Simulation summary

Ag4BeGe2S7 (space group #9) | HSE | E_f: -0.42 eV atom⁻¹
hafnium tantalum carbide HfTaC2 (space group #59), treated as non-magnetic | r²SCAN | E_f: -0.71 eV atom⁻¹
KPd2Se3 (space group P-3m1) | r²SCAN | E_f: -0.69 eV atom⁻¹
intermetallic CrAu3 (space group #221) | r²SCAN | E_f: -0.06 eV atom⁻¹
Al2Te4O11 (space group #14) | HSE | E_f: -1.60 eV atom⁻¹
intermetallic Hf4CoGa (space group #124) | r²SCAN | E_f: -0.32 eV atom⁻¹
cesium cadmium gold sulfide CsCdAuS2 (space group #67) | r²SCAN | E_f: -0.89 eV atom⁻¹
intermetallic Mn2Pt5Ga (space group #55) | r²SCAN | E_f: -0.66 eV atom⁻¹